Computed values

- monoclinic SrAlNbO₅ (C2/c, monoclinic): r²SCAN energy separation between the two highest valence bands 0.12 eV
- hexagonal Ca₃InN₃ (P6₃/m, hexagonal): r²SCAN energy separation between the two highest valence bands 0.06 eV
- monoclinic CsSb₂ (C2/m, monoclinic): r2SCAN+rVV10 energy separation between the two highest valence bands 0.72 eV
- triclinic C₁₀H₇Br₂NO₂ (P-1, triclinic): r2SCAN+rVV10 energy separation between the two highest valence bands 0.04 eV
- pyrochlore Tm₂Sn₂O₇: r²SCAN energy separation between the two highest valence bands 0.00 eV
- rhombohedral Rb₃Tl₃MgBr₈ (R-3m, rhombohedral): r2SCAN+rVV10 energy separation between the two highest valence bands 0.01 eV
- orthorhombic IrPSe (Pmn2₁, orthorhombic): r²SCAN energy separation between the two highest valence bands 0.31 eV
- tetragonal AgZn₂BO₄ (I-42m, tetragonal): r²SCAN energy separation between the two highest valence bands 1.03 eV
- tetragonal Na₂PdCl₄ (P4/ncc, tetragonal): r²SCAN energy separation between the two highest valence bands 0.00 eV
- cubic Bi₂MgSe₄ (Fd-3m, cubic): r2SCAN+rVV10 energy separation between the two highest valence bands 0.00 eV
- C14H20O3 (P-1): r2SCAN+rVV10 energy separation between the two highest valence bands 0.00 eV
- orthorhombic CuNiSbS₃ (P2₁2₁2₁, orthorhombic): r²SCAN energy separation between the two highest valence bands 0.00 eV